cation-codoped polar orthorhombic HfO2 containing Si (3.12% of cation sites) and Ce (3.12% of cation sites), zero stress, single Hf30SiCeO64 SQS, homogeneous polarization switching via the tetragonal phase by HSE06 on r²SCAN+rVV10 geometries (remark: not checked against measurements; the tetragonal structure is distorted) -> switching barrier 32.1 meV per formula unit
Mg/W co-substituted wurtzite GaN with cation-site fractions of 37.5% Mg and 12.5% W, σ = 0, Ga24Mg18W6N48 SQS (one configuration), homogeneous P reversal, wurtzite → h-BN-like → inverted wurtzite by DFT (PBEsol) (remark: not checked against measurements; an electronic state is unsure) -> switching barrier 107.8 meV per formula unit, energy of the reversed state relative to the start, with the dopants left in place 16.7 meV per formula unit
wurtzite Zn0.67Mg0.33O with Na on 8.33% of the cation sites and compensating vacancies on 4.17% of the O sites, stress-free, one quasi-random Zn28Mg16Na4O46 cell, lowest unconstrained path found for polarization reversal in 48 formula units by DFT (PBEsol) (remark: not checked against measurements) -> switching barrier 49.9 meV per formula unit
Si-substituted Pca2₁ Hf0.25Zr0.75O2, 3.12% of cation sites, unstressed, a single quasi-random Zr24Hf7SiO64 supercell, uniform P reversal in which polar and spacer layers trade places by r²SCAN+rVV10 (remark: not checked against measurements; another path to the same state is lower) -> switching barrier 76.9 meV per formula unit